| compound | space group | system | functional | result |
|---|---|---|---|---|
| ZrTe2 | R-3m | -1% biaxial strain in the (0001) plane | HSE06+D3(BJ) | lowest q = 0 optical phonon frequency ν_opt (minus sign if imaginary) 104.6 cm-1 |
| Ga5Al3N7Sb | P3m1 | - | MACE-MPA-0 (machine-learned potential) | lowest q = 0 optical phonon frequency ν_opt (minus sign if imaginary) 37.72 cm-1 |
| PdTiGe | P-6m2 | - | SevenNet-l3i5 (machine-learned potential) | lowest q = 0 optical phonon frequency ν_opt (minus sign if imaginary) 97.71 cm-1 |
| Ga3Al3InP4Sb3 | Cm | (001)-plane biaxial strain: -1.5% | SevenNet-0+D3(BJ) (machine-learned potential) | lowest q = 0 optical phonon frequency ν_opt (minus sign if imaginary) 30.45 cm-1 |
| MgTaIrZn | F-43m | - | DFT (PBEsol) | lowest q = 0 optical phonon frequency ν_opt (minus sign if imaginary) 112.8 cm-1 |
| Rb2H2Te | C2/c | - | DFT (r2SCAN) | lowest q = 0 optical phonon frequency ν_opt (minus sign if imaginary) -69.66 cm-1; average high-frequency dielectric constant 3.270; long-wavelength index of refraction (isotropic average) 1.808 |
| AlZn2V | P4/mmm | - | hybrid DFT (HSE06) | lowest q = 0 optical phonon frequency ν_opt (minus sign if imaginary) 162.4 cm-1 |
| VRuPtPd | Pmmm | on the lattice of TaRuPtPd | DFT (r2SCAN) | lowest q = 0 optical phonon frequency ν_opt (minus sign if imaginary) -109.1 cm-1 |